First-principles data

rutile SnO2 (P42/mnm), Sb on Sn's site next to Zn on Sn's site, charge +1, spin 1, about C1 symmetry, nucleus: Sn with 6 O at 2.00 to 2.14 Å, 2.14 Å from the atom with the most spin by r2SCAN on HSE06 geometries (remark: the isotropic part lacks core polarization) -> Fermi contact term of the ¹¹⁹Sn hyperfine interaction 77.9 MHz, anisotropic ¹¹⁹Sn hyperfine coupling constant b (A∥ = a + 2b) 2.66 MHz
zinc oxide, Ag–Sn defect pair (AgZn–SnZn), charge +2, spin 1/2, about C1 symmetry, nucleus: Sn with 5 O at 1.96 to 2.15 Å, part of the defect, 3.24 Å from the atom with the most spin by DD-PBE0 on HSE06 geometries (remark: the isotropic part lacks core polarization) -> Fermi contact term of the ¹¹⁹Sn hyperfine interaction 26.7 MHz, anisotropic ¹¹⁹Sn hyperfine coupling constant b (A∥ = a + 2b) 0.58 MHz
baddeleyite-type hafnia, Mg–Sn defect pair (MgHf–SnHf), charge -1, spin 1/2, about C1 symmetry, nucleus: Sn with 7 O at 2.04 to 2.36 Å, part of the defect, 2.21 Å from the atom with the most spin by DD-PBE0 on HSE06 geometries (remark: this charge is never the stable one; the isotropic part lacks core polarization) -> Fermi contact term of the ¹¹⁹Sn hyperfine interaction 118 MHz, anisotropic ¹¹⁹Sn hyperfine coupling constant b (A∥ = a + 2b) 4.51 MHz